Calculated properties

Within DFT (PBE), TaNbVN3 in P3m1 (+1.2% biaxial strain in the (0001) plane) is found to have a lattice constant a of 2.936 Å, a lattice constant c of 8.399 Å, a density of 9.717 g/cm³, a mean distance to the nearest neighbour of 2.182 Å, a shortest distance from Ta to its first shell of neighbours of 2.221 Å and a longest distance from Ta to its first shell of neighbours of 2.227 Å.
Within DFT (PBEsol), ordered Ga0.2Al0.8As in R3m, no. 160 ((11-20) in-plane biaxial strain of +1%) is found to have a lattice constant a of 4.040 Å, a lattice constant c of 49.65 Å, a density of 3.953 g/cm³, a mean distance to the nearest neighbour of 2.465 Å, a shortest distance from As to its first shell of neighbours of 2.463 Å and a longest distance from As to its first shell of neighbours of 2.479 Å.